Simulation summary

Within r2SCAN+rVV10//rev-vdW-DF2, the reaction Rh(acac)(cod)* → Rh(cod)* + acac* on Rh(211) precovered with 11.2 B per nm² (1.78 nm² cell, acac: acetylacetonate, cod: 1,5-cyclooctadiene) (remark: the same calculation in rev-vdW-DF2 missed its lab check on clean surfaces' barriers; the clean surface was searched harder than the layer; the slab's lower magnetic state isn't used; it binds differently on the clean surface) is found to have a difference in gas-referenced transition-state energy between the covered and clean surfaces (covered − clean) of 0.89 eV. the CH3CH2OH* → CH3CH2O* + H* step on the (0001) facet of Ru precovered with 2.9 TMM per nm² (1.02 nm² cell, tmm: trimethylenemethane) was studied in rev-vdW-DF2 (remark: this method missed its lab check on clean surfaces' barriers; it binds differently on the clean surface), where its difference in gas-referenced transition-state energy between the covered and clean surfaces (covered − clean) equals 0.53 eV. Within RPBE//rev-vdW-DF2, the reaction HCOOH* → HCO* + OH* on Ir(111) precovered with 1.9 (EtCp) per nm² (1.61 nm² cell) (remark: it binds differently on the clean surface; the clean surface's cell may differ in width) is found to have a difference in gas-referenced transition-state energy between the covered and clean surfaces (covered − clean) of 0.19 eV.